First-principles data

[vdW-DF-cx] AgAl3 (No. 59), (100) surface, 8.7 Å thick film: density of states within about 0.2 eV of the Fermi energy = 0.379 states/eV per atom
[HSE06 hybrid DFT] Zn6S5Se (No. 21), Ag substituting for Zn (next to 4 S), sublattice concentration 1/12 (remark: doubtful: a missing or small moment may come from starting with too little spin, or none): calculated largest Eg near the Fermi energy = 2.706 eV, total spin magnetic moment of the cell = 0.000 μ_B, largest atomic spin magnetic moment = 0.000 μ_B
[HSE06 hybrid DFT] V8Ni (No. 139), (100) surface, 17.4 Å thick film (remark: doubtful: the cells may be in different spin or electronic states, so their differences needn't come from the stated change): work function Φ = 3.9 eV
[r2SCAN+D3(BJ)] Ag4Cu (No. 129), (110) surface, 8.1 Å thick film (remark: doubtful): density of states within about 0.2 eV of the Fermi energy = 0.226 states/eV per atom